Computed values

We ran DD-PBE0 on HSE06 geometries on Pd<sub>Si</sub> in beta-silicon nitride (charge -2, spin 1, about Cs symmetry, nucleus: Pd with 4 N at 2.03 to 2.06 Å, part of the defect and with the most spin) (remark: transition-metal guests' couplings missed their lab check; the orbital term is left out, and may be large) and found that its Fermi contact hyperfine coupling of ¹⁰⁵Pd is 54.0 MHz and its anisotropic hyperfine parameter b for ¹⁰⁵Pd (A∥ = a + 2b) is -11.0 MHz.